Simulation summary

r2SCAN run on MnRuNiGa [F-43m, no. 216] finished: cell volume per atom = 12.8 Å3/atom
HSE06 run on (10-10) Hf2NbC3 surface [P-3m1, no. 164], slab thickness = 8.4 Å (remark: doubtful: it includes the strain energy of another functional's geometry) finished: γ_surf = 3.77 J m⁻²
r2SCAN run on Sc5Ru4Rh [P4/mmm, no. 123], Nb at the Sc position (site 2 of 3), 1/20 substitution finished: energy of substitution = -0.53 eV
BEEF-vdW run on NbMo2Se6, neutral Se vacancy (next to 3 Mo) in a sheet, 27 atoms/cell (remark: doubtful) finished: total magnetization of the cell = 0.000 Bohr magnetons, largest single-site spin moment (m_max) = 0.000 Bohr magnetons
PBEsol run on In5Al2Sb7 [Imm2, no. 44], Si at the Sb position (site 3 of 4), 1/14 substitution finished: energy of substitution = 0.94 eV
r2SCAN run on (100) BaCu2P2 surface [P4/nmm, no. 129], slab thickness = 6.3 Å finished: workfunction = 3.74 eV
HSE12s run on PtAuB2 [F222, no. 22] finished: calculated E_gap = 0.00 eV
AM05 run on orthorhombic CaZrO3 [Pnma], Ta substituting for Ca, 25% Ta (remark: doubtful: the moment doesn't fit the electron count, so bands are partly filled on this k-mesh) finished: total magnetization of the cell = 0.710 Bohr magnetons, largest single-site spin moment (m_max) = 0.283 Bohr magnetons
PBEsol run on NbAu2 [P6/mmm, no. 191], Co at the Au position, 1/18 substitution finished: electronic DOS in a window of about ±0.4 eV centered on the Fermi energy = 0.381 states/eV per atom
SOGGA11 run on In3GaAl2As6 [Pm], Zn substituting for Al (site 2 of 2), 1 in 4 (remark: doubtful: it includes the strain energy of another functional's geometry) finished: energy of substitution = 1.42 eV
r2SCAN-L run on Ga3AlB4N8 [Cm, no. 8], neutral Ga vacancy (site 1 of 2), 32 atoms/cell (remark: doubtful: the moment doesn't fit the electron count, so bands are partly filled on this k-mesh) finished: calculated widest band gap in the vicinity of the Fermi level = 1.716 eV, calculated gap between the highest occupied and lowest unoccupied levels = 0.000 eV
HSE06 run on (11-20) KClF2 surface [R-3m, no. 166], slab thickness = 13.0 Å finished: calculated E_gap = 5.21 eV
HSE06 run on In2Al5As5Sb2 [Cm], Pb substituting for In (site 2 of 2), 1 in 6 (remark: doubtful: it includes the strain energy of another functional's geometry) finished: energy of substitution = 1.60 eV
r2SCAN+D3(BJ)-ATM run on SrAsH [P21/m, no. 11], neutral Sr vacancy, 48 atoms/cell finished: calculated widest band gap in the vicinity of the Fermi level = 1.060 eV, calculated gap between the highest occupied and lowest unoccupied levels = 0.000 eV
r2SCAN run on (11-20) NbAuAl surface [P63/mmc, no. 194], slab thickness = 4.4 Å finished: γ_surf = 1.52 J m⁻²
HISS run on LaTaSi3, (11-20) film, about 9 Å thick (on the ordered crystal's own axes) finished: electronic DOS in a window of about ±0.2 eV centered on the Fermi energy = 0.570 states/eV per atom
HSE06 run on CdHg2ZnS4 [R3m], neutral S vacancy (next to 1 Hg and 3 Zn), 32-atom cell finished: calculated widest band gap in the vicinity of the Fermi level = 1.564 eV, calculated gap between the highest occupied and lowest unoccupied levels = 1.564 eV
r2SCAN run on Zr3Ir [C2, no. 5], Co at the Ir position, 1/8 substitution finished: lattice parameter along the a axis = 12.18 Å, b lattice parameter = 10.71 Å, lattice parameter c = 5.715 Å, doped-site bond distance d_avg, averaged over the 8 nearest neighbours = 2.749 Å, volumetric strain based on volume per atom = -0.735 %
PBEsol run on Li3PTe2Se2 [Pc, no. 7] finished: orientationally averaged effective hole mass (harmonic average) = 0.955 m_e, VRH shear modulus G = 5.73 GPa, Hill-averaged Young's modulus = 15.85 GPa, highest Γ-point phonon frequency of the simulation cell = 422.1 cm-1, mixing enthalpy with respect to Pmn21 Li3PSe4 and Pmn21 Li3PTe4 = 4.372 meV/atom, polycrystalline Poisson's ratio ν (Hill average) = 0.383
PBEsol run on chalcopyrite CdSnAs2, Zn at the Cd position, 1/8 substitution finished: doped-site bond distance d_avg, averaged over the 4 nearest neighbours = 2.498 Å, volumetric strain based on volume per atom = -1.312 %
AM05 run on fluorite-type PtAl2 [Fm-3m, no. 225] finished: electronic DOS in a window of about ±0.4 eV centered on the Fermi energy = 0.387 states/eV per atom
r2SCAN+SOC run on (010) NbMo5 surface [C2/m, no. 12], slab thickness = 6.7 Å (remark: doubtful: it includes the strain energy of another functional's geometry) finished: γ_surf = 3.05 J m⁻²
HSE06 run on Ca2Ge3O8 [C2/m, no. 12] finished: min. internuclear distance = 1.863 Å
r2SCAN+rVV10 run on (100) MgInAl surface [P4/nmm, no. 129], slab thickness = 6.2 Å (remark: doubtful) finished: electronic DOS in a window of about ±0.2 eV centered on the Fermi energy = 0.381 states/eV per atom
HSE06 run on Ti3Si [Pm-3n], Hf substituting for Ti, 1 in 24 (remark: doubtful: the cells may differ in a second way, such as a distortion that only some of them made, so their differences needn't come from the stated change) finished: electronic DOS in a window of about ±0.4 eV centered on the Fermi energy = 0.959 states/eV per atom
BEEF-vdW run on La2Ir3Ga [R-3m, no. 166], Pt at the Ir position, 1/12 substitution (remark: doubtful: it includes the strain energy of another functional's geometry) finished: energy of substitution = -0.57 eV
MGGAC run on pyrite-type PtN2, Mn at the Pt position, x_Mn = 12.5% finished: total magnetization of the cell = 3.002 Bohr magnetons, largest single-site spin moment (m_max) = 3.243 Bohr magnetons
PBEsol run on Co4PdNi [Amm2] finished: E_form = 0.04 eV/atom
DD-r2SCANH+SOC run on Lu5Sc3C6 [P1] finished: calculated E_gap = 1.08 eV
HISS run on (10-11) Ni surface [R-3m, no. 166], slab thickness = 10.5 Å finished: calculated E_gap = 0.00 eV; vs experiment: bulk Ni (phase not stated): band gap 0 eV (a metal, no gap)
HSE06 run on CdB2GeO6 [R-3, no. 148], In at the B position, 1/8 substitution (remark: doubtful: it includes the strain energy of another functional's geometry) finished: energy of substitution = 5.03 eV
SCAN+rVV10 run on (10-10) Y3Rh2PdIn3 surface [P-62m, no. 189], slab thickness = 12.9 Å (remark: doubtful: it includes the strain energy of another functional's geometry) finished: γ_surf = 1.55 J m⁻²